Simulation summary

1. Rb4BiAsSb4 (Fmm2): DFT-HSE06 average electron effective mass 0.74 m_e
2. TiV₄W (F4̄3m), (001)-plane biaxial strain: -2%: DFT-r2SCAN mean atomic volume 14.1 Å³/atom
3. RuAl₂ (Fddd), (001)-plane biaxial strain: -1%: PET-MAD-S 1.6 (machine-learned potential) mean atomic volume 13.6 Å³/atom
4. MgPt₄PdSb (P4/mmm): DFT-r2SCAN phonon-limited basal-plane resistivity at 300 K 10.32 μΩ·cm, e-ph resistivity at 300 K (I ∥ c) 9.888 μΩ·cm, e-ph coupling constant 0.200, mean free path of electrons at 300 K 17.10 nm
5. Na2TeCl4I2 (I4/m): DFT-r2SCAN (remark: doubtful) directionally averaged hole effective mass (harmonic mean) 0.199 m_e
6. TiCoNiAl (F4̄3m): DFT-PBEsol mean atomic volume 12.2 Å³/atom
7. Ta5Fe (P4/mmm), +1.2% biaxial strain in the (100) plane: PBEsol+DMFT maximum long-time d-shell magnetic moment in the paramagnetic phase 0.468 μB, maximum instantaneous local moment of a d shell 1.831 μB, effective mass enhancement 1.203
8. CaAg₄P₂ (Cmmm), under 10 GPa: DFT-PBEsol (remark: without LO-TO splitting) highest optical phonon frequency at Γ 485 cm⁻¹
9. In₂Te₅ (C2/m): HSE06+D3(BJ) lowest zone-center optical phonon frequency (negative if imaginary) 24.17 cm⁻¹
10. Ca₂CdTe₂S (Immm): BEEF-vdW compression modulus 40 GPa
11. Ge₃Sn₄ (R3m): SCAN density of states N(E) averaged over approximately E_F ± 0.4 eV 0.099 states/eV per atom
12. Ir₆SnPb₅ (R32): PET-OMAD-S (machine-learned potential) shear sound speed (polycrystalline) 1.617 km/s, Debye temperature (elastic) 198.3 K
13. TiMo2 (Fmmm): DFT-r2SCAN compression modulus 208 GPa
14. Mg3La3Cu2AuZn3 (Imm2): AM05 density of states N(E) averaged over approximately E_F ± 0.4 eV 0.548 states/eV per atom
15. SrAu2GeSn (Imm2): PET-OMat-S (machine-learned potential) mean atomic volume 24.0 Å³/atom
16. ZrRhAs (F4̄3m): GW (G₀W₀@HSE06) calculated bandgap energy 1.94 eV